First-principles data

At the PET-MAD-S 1.6 (machine-learned potential) level, a (100) slab of orthorhombic ruthenium diboride (space group Pmmn, orthorhombic) (d_slab = 7.1 Å) shows a surface energy of 2.9 J/m².
According to DFT (PBEsol), a (11-20) slab of hexagonal manganese antimonide (space group P6_3/mmc, hexagonal) (d_slab = 4.0 Å) has a mean distance to the nearest neighbour of 2.596 Å, a distance between the film's outermost nuclei of 2.748 Å and a shortest distance between two atoms of 2.596 Å.
At the LAK level, a (010) slab of orthorhombic ordered Ge0.5Si0.5O2 (space group Cmmm, orthorhombic) (d_slab = 12.4 Å) shows an electron affinity of 5.2 eV.
At the PET-OMat-S (machine-learned potential) level, γ-CuTi-type ZrAg shows a formation energy of -0.1 eV per atom.
At the DFT (PBE) level, the (001) surface of Mg2ZnO3 (space group Immm) (9.1 Å film) shows an electron affinity of 3.1 eV.
According to DFT (r2SCAN), the (100) surface of Y2AlSi2 (space group Immm) (8.2 Å film) has a work function of 3.6 eV.
At the DFT (LDA) level, a film, in (010) orientation, of CoFe (approx. thickness: 12 Å, orientation: {110} (parent cubic basis), substitution: W for outermost Fe) shows a work function of 4.9 eV.
According to DFT (LDA), monoclinic manganese pyrovanadate (space group C2/m, monoclinic) has an elastic Debye temperature of 495.8 K.